[HSE06-D3(BJ)//r2SCAN+rVV10 with a CCSD(T) cluster correction] low-cristobalite SiO₂(101) carrying 4.9 single (Q³) SiOH groups per 100 Å², reaction O-AlEt2* + N2H4 → O-AlEt(NHNH2)* + C2H6 (co-reactant's ligand exchange; following O-H* + AlEt3 → O-AlEt2* + C2H6; the grafted Al is bonded to one O and one OH of the surface), slab area 1.63 nm² per cell (remark: r2SCAN+rVV10 missed its lab check on barriers): energy barrier relative to the adsorbed reactants = 1.04 eV, ΔETS (vs. separated reactants) = -0.16 eV, reverse energy barrier from the product state before desorption = 0.67 eV
[r2SCAN+rVV10] Al in place of Hf paired with a vacancy of O at the head-to-tail 90° domain wall on (011) in polar orthorhombic (Pca21) HfO2, a twin that exchanges b and c, by the operation (a,c,b), charge +1, defect at (0.5, 0, 0.5) and (0.25, -0.25, 0.75) of the non-polar parent's cell, 3-fold O site, one defect per 74 Å² of wall, wall moving with oxygen staying in its cation tetrahedron (remark: not checked against measurements): activation energy for motion of an equal area of pristine domain wall = 0.069 eV
[PBEsol on HSE06 geometries] GaN, Sc substituting for Ga complexed with the N vacancy (Sc_{Ga}–V_{N}), charge +2, spin 1/2, about Cs symmetry, nucleus: Ga with 4 N at 1.92 to 1.98 Å, 6.35 Å from the atom with the most spin, mean of 2 alike: ⁶⁹Ga quadrupole coupling constant = 13.0 MHz, atomic spin population (Voronoi partitioning) = 0.004 electrons
[harmonic transition-state theory on r2SCAN+rVV10//rev-vdW-DF2] chd* → cyclo[CH₂CHCHCHCHCH]* + H* on Mo(110) with 10.7 CO nm⁻² preadsorbed, 1.12 nm² cell, chd: 1,3-cyclohexadiene (remark: the same calculation in rev-vdW-DF2 missed its lab check on clean surfaces' barriers; may be too fast, as any rise to the separated fragments isn't counted): log10(kf/s⁻¹) at 200 °C = 11.5, log10(kf/s⁻¹) at 300 °C = 11.2, log10(kf/s⁻¹) at 400 °C = 11.0
[rev-vdW-DF2] Ni/Si-terminated NiSi(010) with one Ni atom 1.6 Å below the surface replaced by Pd, axes chosen so that b < a < c (remark: this method missed its lab check on pure metals): ΔE for host + Pd(s) → host with Pd replacing one Ni + Ni(s, ferromagnetic) = 0.23 eV, energy of the impurity at this site relative to the same kind of site 5.0 Å deep (negative means more stable here) = 0.01 eV
[r2SCAN meta-GGA] non-crystalline In–Ga–Zn oxide with [In]:[Ga]:[Zn] = 1:1:2, O atom (bonded to 2 Ga and 1 Zn; 2.76 Å from the defect) at an O vacancy holding one H (charge +1; as H on metal; the missing O was bonded to 2 Ga and 1 Zn; nearest metals Ga at 1.7 Å, Zn at 2.1 Å, Ga at 2.4 Å, Zn at 3.5 Å and Zn at 3.6 Å) (remark: not checked against measurements; a learned potential made the glass; without the cell's charged background, about 0.2 eV higher per unit of positive charge; with the core hole its sign may differ): initial-state O 1s binding energy relative to the average for oxygen in the defect-free film = 0.43 eV, initial-state ΔBE(O 1s) vs. the same atom without the defect = 0.02 eV
[RPBE on r2SCAN+rVV10 geometries] short-circuited Ru(0001)/wurtzite Al₀.₆₇Sc₀.₃₃N(0001)/Ru(0001) capacitor, 8 cation planes thick, ordered alloy with zigzag chains of the rarer cation, hcp Ru strained to fit the film, abrupt single-domain model, with 1/3 N added for each outermost cation at its top interface, polarized toward the top interface (remark: not checked against measurements): out-of-plane electric field Ez inside the film (negative if antiparallel to P) = 2.8 MV/cm
[r2SCAN+rVV10//rev-vdW-DF2] reaction Si2H6* → 2 SiH3* on Si-terminated C54-TiSi2(111) precovered with 3.9 (Cp) per nm², cell cross-section 1.82 nm^2 (remark: the same calculation in rev-vdW-DF2 missed its lab check on clean surfaces' barriers; the layer has a lower arrangement that the search missed): activation energy from the adsorbed reactant = 1.29 eV, ETS − E(gas-phase reactant) = 0.93 eV
[r2SCAN on HSE06 geometries] monoclinic HfO2 (P21/c), Mg on Hf's site next to Nb on Hf's site, charge -2, spin 1/2, about C1 symmetry, nucleus: Mg with 6 O at 2.05 to 2.28 Å, part of the defect, 3.78 Å from the atom with the most spin: ²⁵Mg NQCC = -2.58 MHz, atomic spin population (Voronoi partitioning) = 0.002 electrons
[r2SCAN meta-GGA] PtAl₂ (Fm3̄m), fluorite structure, hydrostatically stretched to 2 GPa tension then sheared on (001) along [110], all other stresses relaxed, zero strain and stress at the stretched state: d(Al–Al) (most elongated Al–Al bond, shear strain γ = 0%) = 2.964 Å, d(Al–Al) (most elongated Al–Al bond, shear strain γ = 1.4%) = 2.981 Å, d(Al–Al) (most elongated Al–Al bond, shear strain γ = 3.5%) = 3.009 Å, d(Al–Al) (most elongated Al–Al bond, shear strain γ = 7%) = 3.057 Å, d(Al–Al) (most elongated Al–Al bond, shear strain γ = 10.5%) = 3.112 Å
[CCSD(T)//ωB97X-D3(BJ)] the gas-phase dissociative ionization e⁻ + BMe(NMe2)2 → BMe(NMe2) + NMe2⁺ (rearranged) + 2 e⁻ (remark: not checked against measurements): 0 K thermochemical threshold energy = 10.42 eV
[ωB97X-V] transition state of the gas-phase protolysis Ru(CH3)Cp(CO)2 + HCl → Ru(CH3)Cl(CO)2 + CpH, along the singlet reaction coordinate: modulus of the imaginary frequency ω‡ = 118 cm-1, Hirshfeld group charge Q of the atoms originating from the first reactant = -0.06 e
[r2SCAN ΔSCF] a-Ga-Zn-O (cation ratio Ga:Zn = 1:1), Zn atom (neighbours O at 1.95, 1.99 and 2.04 Å; H at 1.64 Å; nearest metal Zn at 2.84 Å; 1.64 Å from the defect) at interstitial H (charge -1; as H on metal; nearest metals Zn at 1.6 Å, Ga at 1.8 Å, Zn at 2.4 Å, Ga at 3.0 Å and Zn at 3.1 Å) (remark: not checked against measurements; a learned potential made the glass; usually not the lowest form at this charge; without the cell's charged background, about 0.2 eV higher per unit of positive charge): Zn 2p chemical shift in binding energy, referenced to the average of all Zn sites in the defect-free film = -0.25 eV
[DFT (PBEsol)] GaSb (F4̄3m), under (111)[1̄1̄2] shear, all other stress components relaxed: shear force per unit deformed area at 1.4% shear strain = 0.37 GPa, shear force per unit deformed area at 3.5% shear strain = 0.95 GPa, shear force per unit deformed area at 7% shear strain = 1.94 GPa, shear force per unit deformed area at 10.5% shear strain = 2.97 GPa, shear force per unit deformed area at 14% shear strain = 3.89 GPa, shear force per unit deformed area at 17.5% shear strain = 4.69 GPa
[rev-vdW-DF2] SiH₃N(CH₃)₂ on silicon-terminated CoSi₂(111) with a pre-existing acetylacetonate (acac) coverage of 3.4 per nm², 1.49 nm² cell, acac: acetylacetonate (remark: the surface itself rearranges; the layer rearranges into a lower form than its reference; an adsorbed state may be short-lived; it may split as it lands; the layer has a lower arrangement that the search missed): C–N bond length in the adsorbate = 1.46 Å, N–Si bond length in the adsorbate = 1.73 Å, longest Si-H bond length in the adsorbate = 1.50 Å
[B3LYP-D4/C-PCM] first intermediate in the aqueous cleavage of the Si-O bond of Si(NH2)(OH)2-OSiH3 (a cluster model of silicon oxynitride) by HO2⁻ (keeping its O-O bond), 3 further explicit waters, etchant at 1 mol/L, associative path; at this point: adduct: Si–O_LG distance (LG: leaving group) = 1.801 Å
[ωB97M-V//ωB97X-D3(BJ)] gaseous VS2, name: vanadium disulfide (remark: spin-contaminated): S 3p character of the orbital vacated on vertical ionization = 9 %, V 4s character of the orbital vacated on vertical ionization = 7 %
[B3LYP-D4/C-PCM] the first intermediate in the aqueous cleavage of the Si-Si bond of SiH(NH2)2-SiH3 (a cluster model of silicon-rich nitride) by water, 3 further explicit waters, in pure water, associative path; at this point: adduct: Si–Si distance to the leaving group = 2.360 Å, Si-O bond length (entering group) = 1.750 Å, angle between the newly bound group and the leaving group at the reaction center = 99 deg
[LAK on r2SCAN geometries] a-Ga-Zn-O (cation ratio Ga:Zn = 2:1), O atom (bonded to 2 Ga and 1 Zn; 2.78 Å from the defect) at an O vacancy holding one H (charge +1; as H on metal; the missing O was bonded to 2 Ga and 2 Zn; nearest metals Ga at 1.7 Å, Ga at 2.2 Å, Zn at 2.5 Å, Zn at 2.5 Å and Zn at 2.9 Å) (remark: such values missed their lab check; a learned potential made the glass): ¹⁷O quadrupolar coupling constant C_Q = 6.04 MHz
[HSE06 hybrid DFT] vacant Ge site near the interface between a SiO₂ layer and the underlying Si₀.₇₅Ge₀.₂₅(110) held at the in-plane lattice constant of Si, 2.9 Å from interface 1 on the Si₀.₇₅Ge₀.₂₅ side, at a site with 1 Ge and 3 Si nearest neighbours (remark: one site in one model; this method missed its lab check; includes rebonding): position of the vertical -1 → -2 level above the top of the valence band of Si₀.₇₅Ge₀.₂₅ = 1.09 eV, Franck-Condon shift in the final state of the -1 → -2 charge transition = 0.32 eV, position of the vertical -2 → -1 level above the top of the valence band of Si₀.₇₅Ge₀.₂₅ = 0.59 eV, Franck-Condon shift in the final state of the -2 → -1 charge transition = 0.18 eV, mass-weighted displacement ΔQ between charge states -1 and -2 = 6.2 amu^½ Å
[r2SCAN-D4/SMD//B3LYP-D4] oxidation in aqueous solution of the Si-Si bond in Si(OH)F-Si on an edge of a ten-silicon-atom cage capped with H, mimicking a (100) face, by CH3C(O)OOH together with HF, nonconcerted oxidation, 3 additional explicit H₂O, 1 M preformed etchant complex (remark: this method missed its lab check; the change with temperature is unreliable): common logarithm of the transition-state theory (TST) rate per bond per second with 1 molar pre-associated etchant at 80 °C = 5.7
[PBEsol on HSE06 geometries] InGaZnO4 (P2/m), Ga on Zn's site next to Li on Zn's site, Ga and Zn ordered in rows, charge +1, spin 1/2, about C1 symmetry, nucleus: Ga with 5 O at 1.87 to 2.12 Å, 1.92 Å from the atom with the most spin: atomic spin population (Voronoi partitioning) = -0.007 electrons
[HSE06 hybrid DFT] SiO₂ on (110) silicon, O atom (bonded to 2 Si at 1.63 to 1.65 Å with an angle of 124°; 2.6 Å from the defect's centre; 5.9 Å into the amorphous SiO2 from the interface) at an O vacancy (charge 0; 3.4 Å into the amorphous SiO2 from the interface) in a stack (remark: one small model of the interface): ground-state IAO charge of O = -0.92 e
[r2SCAN on r2SCAN+rVV10 geometries] β-Si3N4(0001) with 6.0 Si-H and 6.0 NH per nm², O atom (in OH; bonded to H, and to Si of the surface; donating an H bond to N) of reacted O3 (split into OH (with H from the slab, on Si), O (on Si) and O (on N)), adsorbed at an areal density of 0.67/nm² (remark: other products may be lower): Bader effective charge of oxygen in the ground state = -1.47 e, O Bader charge (core-hole state, incl. hole charge) = -1.07 e, Bader electrons gained by the adsorbate upon core-hole creation (overestimates the charge transfer) = 0.21
[r2SCAN meta-GGA] amorphous In-Ga oxide (In:Ga = 3:1), O atom (neighbours Ga at 1.78 Å (which has 3 O), In at 2.07 Å (6 O), In at 2.22 Å (6 O); H at 2.26 Å; 1.92 Å from the defect) at an O vacancy with one H 3.9 Å away (charge 0; as H on metal; the missing O was bonded to 1 In and 2 Ga; the metals nearest to the vacant site are Ga at 1.4 Å, In at 2.2 Å, In at 2.5 Å, In at 2.6 Å and In at 3.6 Å) (remark: a learned potential made the glass; this form is never the stable one in HSE06): s-channel spin population in the atom's projector augmented-wave sphere = 0.004 electrons, atomic p spin population (PAW sphere) = 0.095 electrons
[rev-vdW-DF2] the reaction cyclo[CCHCHCHCH]* → cyclo[CCCHCHCH]* + H* on Al-terminated Ni2Al3(10-11) (remark: this method missed its lab check; the barrier may be far too high, as the path may not begin at the reactant's lowest pose): activation energy from the adsorbed reactant = 1.36 eV
[rev-vdW-DF2 on r2SCAN+rVV10 geometries] non-crystalline Zr₂Al₂O₇, reaction Zr-O + NH3 → Zr-NH2 + H-O of one molecule with one Zr-O bond, at one representative 2.17 Å Zr–O bond, attacked Zr coordinated by 8 O, leaving O by 1 Al and 2 Zr at 97° and 112° to that bond (remark: barely checked against measurements; a learned potential made the glass; other bonds change too; probably about 0.2 eV too low, to judge by coupled cluster on molecules; the search is unsure in glasses with a metal; includes the molecule's move from another atom, where it may react more easily; the attacked bond doesn't fully break): barrier height from the molecule's lowest-energy configuration adjacent to the bond = 2.41 eV
[DFT-LDA] a CuInP2S6-type monolayer of AgSbP2Se6, relaxed from a polar start, dipole pointing down (remark: not checked against measurements): a = 6.476 Å, thickness d (outermost atomic plane to outermost atomic plane) = 3.45 Å, out-of-plane polarization P_2D (positive upward) = 2.38 pC/m, electrostatic potential jump across the slab, top minus bottom vacuum = 0.268 V
[r2SCAN+rVV10] CHF₃ on pristine cubic (bixbyite) Y₂O₃(111), undissociated, 0.52 molecules/nm²: shortest bond from adsorbate F to surface Y = 2.61 Å, largest Δr(C–F) upon adsorption = 0.033 Å, largest Δr(C–H) upon adsorption = 0.004 Å
[transition-state theory on r2SCAN+rVV10] Si₄₄O₆₆ model of amorphous SiOₓ with x = 1.5, one NH3 molecule, at one cell's bottleneck, in a ring of 8 Si and 7 O atoms, centred 1.72 Å from the nearest atom of the undisturbed glass, closest contact H to O 1.90 Å (remark: not checked against measurements; the glass is a bond-switching model; may hold only below about 10^3 Pa; for the intact gas, which may also react with the glass; uncertain by an order of magnitude or more; a real film may be far more permeable): decimal logarithm of the permeability P (mol m⁻¹ s⁻¹ Pa⁻¹) of that simulation cell in the dilute-gas limit at 25 °C = -29.2
[r2SCAN meta-GGA] interstitial hydrogen in amorphous gallium tin oxide (Ga:Sn = 1:1), q = -1, H attached to an O that binds Ga at 1.87 Å and 2.03 Å, with the second-nearest O 1.9 Å from H (remark: a learned potential made the glass; this method's wavenumbers just missed their lab check): calculated harmonic O-H stretch frequency = 3452 cm-1, O–H bond distance = 0.980 Å, net charge on H by Bader partitioning = 0.63 e
[r2SCAN meta-GGA] NbAs (I4₁md), freestanding 2.95-nm-thick (001)-oriented thin film, 20 atomic planes, asymmetric termination (top: Nb), 300 K, I ∥ in-plane <100> axis of higher conductance, from atomic-sphere weights (remark: magnetic here, unlike the bulk, perhaps spuriously): ballistic conductance projected onto layer 13 from the top (Nb), normalised to the total = 4.6 %, ballistic conductance projected onto layer 14 from the top (As), normalised to the total = 1.3 %, ballistic conductance projected onto layer 15 from the top (Nb), normalised to the total = 8.2 %, ballistic conductance projected onto layer 16 from the top (As), normalised to the total = 1.1 %, ballistic conductance projected onto layer 17 from the top (Nb), normalised to the total = 7.4 %, ballistic conductance projected onto layer 18 from the top (As), normalised to the total = 1.7 %